| compound | space group | observed | method | result |
|---|---|---|---|---|
| yttrium nickel copper germanide Y2Ni3CuGe4 | P-4m2, tetragonal | - | DFT (r2SCAN) | reflectance (450 nm) 41 %; reflectance (550 nm) 40 %; reflectance (633 nm) 51 %; reflectance (650 nm) 54 % |
| cobalt vanadium bromide CoVBr6 | C2/m, monoclinic | - | r2SCAN+U+rVV10 | hole mass (at 17° from the normal to the bc plane) 1.9 m_e; hole mass (along b) 2.0 m_e; hole mass (at 17° from c) 2.7 m_e |
| Rb2MnF6 | P63mc | refractive index 1.5 (hexagonal, K2MnF6 type, approximate, mean of weakly birefringent crystal) | r2SCAN+U shifted to the HSE06 gap | refractive index at long wavelengths 1.54; electronic permittivity 2.37; refractive index at 589 nm 1.56; birefringence at long wavelengths 0.007; birefringence at 589 nm 0.008; Abbe number 46 |
| CoNi3P2 | Ibam | - | DFT (r2SCAN) | resistivity times mean free path along worst axis 27.0 ×10⁻¹⁶ Ω m² |
| strontium lanthanum rhenium nitride SrLaReN4 | P21/m, monoclinic | - | DFT (r2SCAN) | quadrupole coupling size (La) 62.7 MHz; highest NQR line (La) 12.0 MHz; field gradient Vzz (Re) -15.8 ×10²¹ V/m²; field gradient's asymmetry (Re) 0.04; quadrupole coupling size (Re) 742 MHz; highest NQR line (Re) 223 MHz |
| CdCr2Se3S | Imm2, orthorhombic | - | r2SCAN shifted to the HSE06 gap | refractive index at 589 nm (along a) 3.62; refractive index at 589 nm (along b) 3.65; refractive index at 589 nm (along c) 3.68 |
| Rb2Pt2Cd intermetallic | R-3m, rhombohedral | - | r2SCAN+rVV10 | field gradient Vzz (Rb) -4.25 ×10²¹ V/m²; field gradient's asymmetry (Rb) 0.00; quadrupole coupling size (Rb) 13.7 MHz; highest NQR line (Rb) 6.86 MHz; field gradient Vzz (Cd) 22.9 ×10²¹ V/m²; field gradient's asymmetry (Cd) 0.00 |
| RbMnP3O9 | Pnma, orthorhombic | - | r2SCAN+U | mean Bader basin volume (Rb) 26.3 Å³; mean Bader basin volume (Mn) 10.0 Å³; mean Bader basin volume (P) 3.0 Å³; mean Bader basin volume (O) 16.9 Å³ |
| SrZr2F10 | C2/c | - | r2SCAN + SOC | valence spin splitting 0.00 meV; valence spin splitting coefficient α 0.00 eV Å; conduction spin splitting 0.00 meV; conduction spin splitting coefficient α 0.00 eV Å |
| Ca3(AsO4)2 | C2/m, monoclinic | - | DFT (r2SCAN) | volume 13.5 Å³/atom |
| CrRhAl5 intermetallic | P4/mmm, tetragonal | - | DFT (r2SCAN) | elastic constant (C11) 208 GPa; elastic constant (C12) 35.8 GPa; elastic constant (C13) 86.9 GPa; elastic constant (C33) 157 GPa; elastic constant (C44) 82.5 GPa; elastic constant (C66) 37.1 GPa |
| AlVO4 | Pnc2 | - | hybrid DFT (HSE06) | theoretical least direct gap 3.31 eV; theoretical band gap with spin-orbit coupling 3.25 eV |
| Sr3Ag2Zn4 | C2/m | - | DFT (r2SCAN) | width of hyperbolic range 0.00 eV; mean interband ε2 from 800 to 2500 nm 28 |
| cesium sodium chromium sulfide CsNa2CrS4 | I-42m, tetragonal | - | r2SCAN+rVV10 | energy above hull 146 meV/atom; cohesive energy 3.44 eV/atom; density 2.75 g/cm³ |
| barium zinc molybdenum fluoride BaZnMoF7 | P21/c, monoclinic | - | r2SCAN+U | volume 13.9 Å³/atom |
| LaPdGeP | P4/nmm, tetragonal | - | DFT (r2SCAN) | quadrupole coupling size (Ge) 5.33 MHz; highest NQR line (Ge) 0.889 MHz; field gradient Vzz (P) 3.69 ×10²¹ V/m²; field gradient's asymmetry (P) 0.00 |